CsTlIn2I8 (R-3) | r2SCAN+rVV10 | mean Bader basin volume (Cs): 44.2 Å³ | mean Bader basin volume (Tl): 33.9 Å³ | mean Bader basin volume (In): 21.8 Å³ | mean Bader basin volume (I): 53.3 Å³
Nb2Pd8Ge (#71) | DFT (r2SCAN) | mean Bader basin volume (Nb): 13.0 Å³ | mean Bader basin volume (Pd): 16.8 Å³ | mean Bader basin volume (Ge): 12.3 Å³
MnRh3H4 (#221) | DFT (r2SCAN) | mean Bader basin volume (Mn): 9.4 Å³ | mean Bader basin volume (Rh): 14.3 Å³ | mean Bader basin volume (H): 3.1 Å³
Sr2Pd4GeSb3 (P-4m2) | DFT (r2SCAN) | mean Bader basin volume (Sr): 19.2 Å³ | mean Bader basin volume (Pd): 22.2 Å³ | mean Bader basin volume (Ge): 20.7 Å³ | mean Bader basin volume (Sb): 25.8 Å³
CsEuF3 (Pm-3m) | DFT (r2SCAN) | mean Bader basin volume (Cs): 37.2 Å³ | mean Bader basin volume (Eu): 18.4 Å³ | mean Bader basin volume (F): 17.8 Å³
CoSn (#12) | DFT (r2SCAN) | mean Bader basin volume (Co): 13.3 Å³ | mean Bader basin volume (Sn): 19.7 Å³
Y2PdSn (#38) | DFT (r2SCAN) | mean Bader basin volume (Y): 17.3 Å³ | mean Bader basin volume (Pd): 31.7 Å³ | mean Bader basin volume (Sn): 34.5 Å³
CeGdSe4S2 (#38) | r2SCAN+rVV10 | mean Bader basin volume (Ce): 18.2 Å³ | mean Bader basin volume (Gd): 16.1 Å³ | mean Bader basin volume (Se): 24.4 Å³ | mean Bader basin volume (S): 24.6 Å³
Ba2Ni2Ge (#166) | r2SCAN+rVV10 | mean Bader basin volume (Ba): 39.7 Å³ | mean Bader basin volume (Ni): 16.2 Å³ | mean Bader basin volume (Ge): 20.3 Å³
La3Au4Zn7 (#12) | DFT (r2SCAN) | mean Bader basin volume (La): 21.6 Å³ | mean Bader basin volume (Au): 25.8 Å³ | mean Bader basin volume (Zn): 16.1 Å³
Ba2AuAs2 (C2/m) | r2SCAN+rVV10 | mean Bader basin volume (Ba): 27.6 Å³ | mean Bader basin volume (Au): 27.6 Å³ | mean Bader basin volume (As): 32.1 Å³
C20H20N2O8Zn (P-1) | r2SCAN+rVV10 | mean Bader basin volume (N): 13.4 Å³ | mean Bader basin volume (H): 5.0 Å³ | mean Bader basin volume (Zn): 9.0 Å³ | mean Bader basin volume (C): 9.3 Å³ | mean Bader basin volume (O): 15.3 Å³
Mg6Zn5In (#10) | DFT (r2SCAN) | mean Bader basin volume (Mg): 6.6 Å³ | mean Bader basin volume (Zn): 28.9 Å³ | mean Bader basin volume (In): 35.6 Å³
Ba4BiP (#123) | r2SCAN+rVV10 | mean Bader basin volume (Ba): 34.4 Å³ | mean Bader basin volume (Bi): 67.6 Å³ | mean Bader basin volume (P): 44.4 Å³
platinum(II) sulfate (#9) | r2SCAN+rVV10 | mean Bader basin volume (Pt): 22.2 Å³ | mean Bader basin volume (S): 3.7 Å³ | mean Bader basin volume (O): 14.0 Å³
Ba2SiAs3 (Cmce) | r2SCAN+rVV10 | mean Bader basin volume (Ba): 28.1 Å³ | mean Bader basin volume (Si): 15.2 Å³ | mean Bader basin volume (As): 35.3 Å³